DFT results

1. monoclinic Cs₂NaInBr₄ (#10): SevenNet-l3i5 (machine-learned potential) (remark: without LO-TO splitting) highest-frequency Γ mode without LO–TO splitting 98 cm⁻¹